| Compound | Symmetry | Method | Average DOS within approximately ±0.2 eV of the Fermi level [states/eV per atom] |
|---|---|---|---|
| Mg4Sb2Se | P4/mmm | PBEsol+SOC | 0.388 |